First-principles data

[r²SCAN] W₅Nb₂C₂N₅ (space group #187), point defect Zr_W (site 1 of 3), 6.67% Zr: a-axis lattice constant = 2.919 angstrom, length of lattice vector c = 19.99 angstrom, average distance from the dopant site to its 6 nearest neighbors = 2.237 angstrom, ΔV/V (per-atom volumes) = 0.763 %